[ωB97X-D3(BJ)] protolytic ligand substitution of RhF6(g) with (CH3)2NNH2(g) that produces Rh(CH3N(CH3)NH)F5(g) and releases HF(g) (remark: a species has a lower, rearranged form): Rh-N distance (new bond, first product) = 2.01 Å, Mayer bond order of the new Rh-N bond in the first product = 0.61, Hirshfeld partial charge on the Rh atom of the first product = 0.71 e
[ωB97X-D3(BJ)] gas-phase protonolysis of (EtCp)Rh(CO)2 by N2H4, giving Rh(NH2NH)(CO)2 and EtCpH, EtCpH: 1-ethylcyclopentadiene: Rh-N distance (new bond, first product) = 2.01 Å, Mayer bond order of the new Rh-N bond in the first product = 1.17, Hirshfeld partial charge on the Rh atom of the first product = 0.15 e, H-C bond length in the second product (bond formed by the reaction) = 1.11 Å, Mayer bond order of the second product's new hydrogen–carbon bond = 0.92